With harmonic transition-state theory on rev-vdW-DF2, we obtain for the step in which adsorbed IrF2 and adsorbed H react to give adsorbed IrF and adsorbed HF on Ir(100) (remark: this method missed its lab check on barriers) a log10 of the forward rate constant in s⁻¹ at 200 °C, per site at unit coverages of 7.5, a log10 of the forward rate constant in s⁻¹ at 300 °C, per site at unit coverages of 8.5, a log10 of the forward rate constant in s⁻¹ at 400 °C, per site at unit coverages of 9.1 and a log10 of the reverse reaction rate per site in s⁻¹ at unit coverages and 300 °C of 5.0.